Q: What does DFT (r2SCAN) give for the (111) surface of NbTcOsAl in F-43m?
A: The surface energy is 3.0 J/m2.

Task: estimate the r2SCAN+U result for the (103) surface of ZnMn3Al8O16 in P-4m2, no. 115 (remark: may be polar).
Answer: surface energy 1.8 J/m2

Q: What does r2SCAN+U give for the (010) surface of Na2FeAlO4 in Pc, no. 7?
A: The surface energy is 1.2 J/m2.

Task: estimate the DFT-PBEsol result for the (100) surface of RbWO3 in Pm-3m, no. 221.
Answer: surface energy 0.9 J/m2

Q: What does r2SCAN+rVV10 give for the (100) surface of Si2(CN2)N2 in Aea2, no. 41?
A: The surface energy is 1.5 J/m2.

Task: estimate the DFT (r2SCAN) result for the (010) surface of RhBiSb in P21/c, no. 14.
Answer: surface energy 0.9 J/m2

Task: estimate the DFT (r2SCAN) result for the (130) surface of BaGd7Sc8O15F in Cm, no. 8 (remark: may be polar).
Answer: surface energy 0.9 J/m2

Q: What does r2SCAN+rVV10 give for the (120) surface of PtRuP8F24 in Amm2 (remark: perhaps lowered by a distortion)?
A: The surface energy is 0.1 J/m2.

Task: estimate the DFT (r2SCAN) result for the (0001) surface of KPaHf2N4 in R3m.
Answer: surface energy 0.6 J/m2

Task: estimate the DFT (r2SCAN) result for the (10-13) surface of YRh2 in P63/mmc, no. 194.
Answer: surface energy 1.8 J/m2

Task: estimate the DFT (r2SCAN) result for the (104) surface of CaRh2Si2 in I4/mmm, no. 139.
Answer: surface energy 1.5 J/m2

Q: What does r2SCAN+rVV10 give for the (211) surface of Zn2SbI in I-42d, no. 122?
A: The surface energy is 0.5 J/m2.